Calculated properties

Calculations on As on Al's site in zinc-blende AlP (space group F-43m) (charge +2, no free-carrier scattering, 1e20 defects/cm³) with PBEsol (partly with r2SCAN force constants) + T-matrix and Boltzmann transport (remark: the same calculation in r2SCAN missed its lab check on dopants that give free carriers; the defect's scattering is probably a little low) yield a phonon thermal conductivity k_ph at room temperature for a Casimir length of 20 nm of 9.65 W/(m·K), a phonon thermal conductivity k_ph at room temperature for a Casimir length of 100 nm of 19.5 W/(m·K) and a phonon thermal conductivity k_ph at room temperature for a Casimir length of 1000 nm of 34.0 W/(m·K). Calculations on a substitutional As impurity at the In site (As_In) in rhombohedral ZnInGaO4 (indium gallium zinc oxide) (space group No. 160) (1 × 10²⁰ neutral defects per cm³, ordered configuration, averaged over crystal directions) with HSE06 (partly with r2SCAN force constants) + T-matrix and Boltzmann transport (remark: the same calculation in r2SCAN missed its lab check; the real, disordered material conducts heat much less well) yield a κ_L (300 K, defect mass perturbation only) of 24.8 W/(m·K) and a phonon thermal conductivity at room temperature with defect-induced force-constant changes but no mass difference of 21.0 W/(m·K). Calculations on S on As's site in zinc-blende GaAs (space group F-43m) (charge +1, no free-carrier scattering, 1e20 defects/cm³) with PBEsol (partly with r2SCAN force constants) + T-matrix and Boltzmann transport (remark: the same calculation in r2SCAN missed its lab check on dopants that give free carriers; the defect's scattering is probably a little low) yield a phonon thermal conductivity k_ph at room temperature for a Casimir length of 20 nm of 5.66 W/(m·K), a phonon thermal conductivity k_ph at room temperature for a Casimir length of 100 nm of 12.0 W/(m·K) and a phonon thermal conductivity k_ph at room temperature for a Casimir length of 1000 nm of 22.2 W/(m·K). With r2SCAN + T-matrix and Boltzmann transport, we obtain for Mg on C's site in 4H-SiC (space group P63mc) (4H polytype, quasi-cubic (k) C site, neutral, Mg relaxed off the site, like an interstitial beside a vacancy, 1e20 defects/cm³) (remark: this method missed its lab check) a lattice thermal conductivity perpendicular to the c axis at room temperature of 171 W/(m·K) and a c-axis lattice thermal conductivity κ_L at room temperature of 154 W/(m·K). Calculations on a Li interstitial defect (Li_i) in alpha-aluminum oxide (space group No. 167) (q = +1, defect density 1×10²⁰ cm⁻³, without phonon-carrier scattering) with PBEsol (partly with r2SCAN force constants) + T-matrix and Boltzmann transport (remark: the same calculation in r2SCAN missed its lab check on dopants that give free carriers; the defect's scattering is probably a little low) yield a lattice thermal conductivity perpendicular to the c axis at room temperature of 33.5 W/(m·K) and a c-axis lattice thermal conductivity κ_L at room temperature of 33.8 W/(m·K). With PBEsol (partly with r2SCAN force constants) + T-matrix and Boltzmann transport, we obtain for a substitutional P impurity at the As site (P_As) in InAs (indium arsenide) (neutral, defect concentration 1 × 10²⁰ cm⁻³) (remark: the same calculation in r2SCAN missed its lab check; the host's gap nearly or wholly closes in this functional) a κ_L (300 K, defect mass perturbation only) of 19.4 W/(m·K) and a phonon thermal conductivity at room temperature with defect-induced force-constant changes but no mass difference of 20.2 W/(m·K). With HSE06 (partly with r2SCAN force constants) + T-matrix and Boltzmann transport, we obtain for C on Al's site in wurtzite AlN (space group P63mc) (charge -1, C relaxed off the site, no free-carrier scattering, 1e20 defects/cm³, averaged over directions) (remark: the same calculation in r2SCAN missed its lab check on dopants that give free carriers; the defect's scattering is probably a little low) a phonon thermal conductivity at room temperature with defect-induced force-constant changes but no mass difference of 175 W/(m·K). Calculations on a substitutional N impurity at the Sb site (N_Sb) in AlSb (aluminum antimonide) (uncharged) with r2SCAN + T-matrix and Boltzmann transport (remark: this method missed its lab check) yield a κ_ph (T = 300 K, n_def = 1 × 10¹⁷ cm⁻³) of 62.5 W/(m·K), a κ_ph (T = 300 K, n_def = 1 × 10¹⁸ cm⁻³) of 60.2 W/(m·K), a lattice thermal conductivity at room temperature for a defect concentration of 1 × 10¹⁹ cm⁻³ of 47.6 W/(m·K), a 300 K lattice thermal conductivity at a defect density of 1E20 cm-3 of 25.3 W/(m·K) and a lattice thermal conductivity at room temperature for a defect concentration of 1 × 10²¹ cm⁻³ of 9.76 W/(m·K). Calculations on a substitutional C impurity at the Zr site (C_Zr) in monoclinic zirconium dioxide (space group No. 14) (q = 0, C displaced into an interstitial–vacancy-like geometry, n_def = 1 × 10²⁰ cm⁻³, isotropic average) with HSE06 (partly with r2SCAN force constants) + T-matrix and Boltzmann transport (remark: the same calculation in r2SCAN missed its lab check; the host's anharmonic force constants fit less well than usual) yield a κ_L (300 K, defect mass perturbation only) of 10.7 W/(m·K) and a phonon thermal conductivity at room temperature with defect-induced force-constant changes but no mass difference of 8.03 W/(m·K). Calculations on a substitutional Y impurity at the Si site (Y_Si) in β-silicon nitride (-1 charge state, excluding phonon scattering by free carriers, isotropic average) with PBEsol (partly with r2SCAN force constants) + T-matrix and Boltzmann transport (remark: the same calculation in r2SCAN missed its lab check on dopants that give free carriers; the defect's scattering is probably a little low; rough, as it's largely extrapolated to long waves; this method makes the pure crystal's conductivity far too high) yield a lattice thermal conductivity at room temperature for a defect concentration of 1 × 10²¹ cm⁻³ of 15.4 W/(m·K). Calculations on Be on Ga's site in β-Ga2O3 (space group C2/m) (tetrahedral Ga site, charge -1, no free-carrier scattering, 1e20 defects/cm³, averaged over directions) with PBEsol (partly with r2SCAN force constants) + T-matrix and Boltzmann transport (remark: the same calculation in r2SCAN missed its lab check on dopants that give free carriers; the change in the bonds probably reaches beyond the atoms calculated) yield a κ_L (300 K, defect mass perturbation only) of 16.2 W/(m·K). With PBEsol (partly with r2SCAN force constants) + T-matrix and Boltzmann transport, we obtain for an O substitutional (O_Ge) in Ge (germanium) (q = -2, O relaxed into a vacancy–O_i-like complex, phonon–electron scattering omitted, n_def = 1 × 10^20 cm^-3) (remark: the same calculation in r2SCAN missed its lab check on dopants that give free carriers; rough, as its electronic state depends on the k-points; the host's gap nearly or wholly closes in this functional; rough, as it relaxed to another structure than r2SCAN's; that move may be an artifact of one k-point; rough, as its distortion may be an artifact of one k-point) a κ_L (300 K, defect mass perturbation only) of 44.5 W/(m·K) and a phonon thermal conductivity at room temperature with defect-induced force-constant changes but no mass difference of 16.5 W/(m·K). With r2SCAN + T-matrix and Boltzmann transport, we obtain for a substitutional As impurity at the Zn site (As_Zn) in ZnO (zinc oxide) (q = +3, defect density 1×10²⁰ cm⁻³, without phonon-carrier scattering, orientational average) (remark: this method missed its lab check on dopants that give free carriers; the defect's scattering is probably a little low) a phonon thermal conductivity at room temperature with defect-induced force-constant changes but no mass difference of 26.2 W/(m·K). Calculations on Co on Si's site in diamond cubic Si (space group Fd-3m) (charge +1, no free-carrier scattering, 1e20 defects/cm³) with HSE06 (partly with r2SCAN force constants) + T-matrix and Boltzmann transport (remark: the same calculation in r2SCAN missed its lab check on dopants that give free carriers; from a small supercell, whose images affect the defect strongly) yield a phonon thermal conductivity k_ph at room temperature for a Casimir length of 20 nm of 13.3 W/(m·K), a phonon thermal conductivity k_ph at room temperature for a Casimir length of 100 nm of 25.9 W/(m·K) and a phonon thermal conductivity k_ph at room temperature for a Casimir length of 1000 nm of 44.3 W/(m·K). Calculations on a substitutional Cr impurity at the B site (Cr_B) in c-boron arsenide (neutral defect with 3 unpaired electrons) with PBEsol (partly with r2SCAN force constants) + T-matrix and Boltzmann transport (remark: the same calculation in r2SCAN missed its lab check; leaves out scattering by the defect's spin or reorientation; from a small supercell, whose images affect the defect strongly; rough, as an atom is too loosely held to be harmonic) yield a κ_ph (T = 300 K, n_def = 1 × 10¹⁷ cm⁻³) of 1200 W/(m·K), a κ_ph (T = 300 K, n_def = 1 × 10¹⁸ cm⁻³) of 960 W/(m·K), a lattice thermal conductivity at room temperature for a defect concentration of 1 × 10¹⁹ cm⁻³ of 365 W/(m·K), a 300 K lattice thermal conductivity at a defect density of 1E20 cm-3 of 61.6 W/(m·K) and a lattice thermal conductivity at room temperature for a defect concentration of 1 × 10²¹ cm⁻³ of 8.10 W/(m·K). Calculations on a substitutional Ir impurity at the Ga site (Ir_Ga) in GaN (gallium nitride) (q = +2, defect density 1×10²⁰ cm⁻³, without phonon-carrier scattering) with HSE06 (partly with r2SCAN force constants) + T-matrix and Boltzmann transport (remark: the same calculation in r2SCAN missed its lab check on dopants that give free carriers; the defect's scattering is probably a little low; from a small supercell, whose images affect the defect strongly) yield a lattice thermal conductivity perpendicular to the c axis at room temperature of 89.5 W/(m·K) and a c-axis lattice thermal conductivity κ_L at room temperature of 82.4 W/(m·K). Calculations on a substitutional Mo impurity at the B site (Mo_B) in c-boron nitride (q = +1, S = 2/2, without phonon–carrier scattering, n_def = 1×10²⁰ cm⁻³) with PBEsol (partly with r2SCAN force constants) + T-matrix and Boltzmann transport (remark: the same calculation in r2SCAN missed its lab check on dopants that give free carriers; the defect's scattering is probably a little low; leaves out scattering by the defect's spin or reorientation; from a small supercell, whose images affect the defect strongly) yield a phonon thermal conductivity at room temperature with defect-induced force-constant changes but no mass difference of 365 W/(m·K). With PBEsol (partly with r2SCAN force constants) + T-matrix and Boltzmann transport, we obtain for Sb on Ga's site in zinc-blende GaP (space group F-43m) (charge +2, no free-carrier scattering, 1e20 defects/cm³) (remark: the same calculation in r2SCAN missed its lab check on dopants that give free carriers; the defect's scattering is probably a little low) a phonon thermal conductivity k_ph at room temperature for a Casimir length of 20 nm of 6.65 W/(m·K), a phonon thermal conductivity k_ph at room temperature for a Casimir length of 100 nm of 15.2 W/(m·K) and a phonon thermal conductivity k_ph at room temperature for a Casimir length of 1000 nm of 32.4 W/(m·K). Calculations on F on P's site in zinc-blende InP (space group F-43m) (charge +2, F relaxed off the site, no free-carrier scattering, 1e20 defects/cm³) with r2SCAN + T-matrix and Boltzmann transport (remark: this method missed its lab check on dopants that give free carriers; the defect's scattering is probably a little low; rough, as a distortion around the defect is nearly unstable) yield a phonon thermal conductivity at room temperature with defect-induced force-constant changes but no mass difference of 13.6 W/(m·K). With HSE06 (partly with r2SCAN force constants) + T-matrix and Boltzmann transport, we obtain for C on In's site in bixbyite In2O3 (space group Ia-3) (C2-symmetric In site, charge +1, C relaxed off the site, like an interstitial beside a vacancy, no free-carrier scattering) (remark: the same calculation in r2SCAN missed its lab check on dopants that give free carriers; the defect's scattering is probably a little low; rough, as an atom is too loosely held to be harmonic) a κ_ph (T = 300 K, n_def = 1 × 10¹⁷ cm⁻³) of 12.7 W/(m·K), a κ_ph (T = 300 K, n_def = 1 × 10¹⁸ cm⁻³) of 12.7 W/(m·K), a lattice thermal conductivity at room temperature for a defect concentration of 1 × 10¹⁹ cm⁻³ of 12.0 W/(m·K) and a 300 K lattice thermal conductivity at a defect density of 1E20 cm-3 of 8.69 W/(m·K). With PBEsol (partly with r2SCAN force constants) + T-matrix and Boltzmann transport, we obtain for a substitutional C impurity at the As site (C_As) in AlAs (aluminum arsenide) (charge state -1, free-carrier scattering neglected) (remark: the same calculation in r2SCAN missed its lab check on dopants that give free carriers; the defect's scattering is probably a little low) a κ_ph (T = 300 K, n_def = 1 × 10¹⁷ cm⁻³) of 70.4 W/(m·K), a κ_ph (T = 300 K, n_def = 1 × 10¹⁸ cm⁻³) of 69.5 W/(m·K), a lattice thermal conductivity at room temperature for a defect concentration of 1 × 10¹⁹ cm⁻³ of 62.5 W/(m·K), a 300 K lattice thermal conductivity at a defect density of 1E20 cm-3 of 38.6 W/(m·K) and a lattice thermal conductivity at room temperature for a defect concentration of 1 × 10²¹ cm⁻³ of 15.1 W/(m·K). Calculations on a substitutional Zn impurity at the In site (Zn_In) in InN (indium nitride) (q = -1, defect density 1×10²⁰ cm⁻³, without phonon-carrier scattering, orientational average) with r2SCAN + T-matrix and Boltzmann transport (remark: this method missed its lab check on dopants that give free carriers) yield a κ_L (300 K, defect mass perturbation only) of 85.3 W/(m·K). Calculations on a substitutional C impurity at the Hf site (C_Hf) in monoclinic hafnia (space group No. 14) (q = 0, C displaced into an interstitial–vacancy-like geometry, n_def = 1 × 10²⁰ cm⁻³, isotropic average) with r2SCAN + T-matrix and Boltzmann transport (remark: this method missed its lab check; the host's anharmonic force constants fit less well than usual) yield a κ_L (300 K, defect mass perturbation only) of 12.2 W/(m·K) and a phonon thermal conductivity at room temperature with defect-induced force-constant changes but no mass difference of 9.00 W/(m·K). Calculations on an O substitutional (O_C) in cubic C (carbon) (space group No. 227) (neutral charge state, spin moment 2 μ_B, defect density 1×10²⁰ cm⁻³) with HSE06 (partly with r2SCAN force constants) + T-matrix and Boltzmann transport (remark: the same calculation in r2SCAN missed its lab check; leaves out scattering by the defect's spin or reorientation; from a small supercell, whose images affect the defect strongly) yield a κ_L (300 K, defect mass perturbation only) of 2240 W/(m·K) and a phonon thermal conductivity at room temperature with defect-induced force-constant changes but no mass difference of 934 W/(m·K).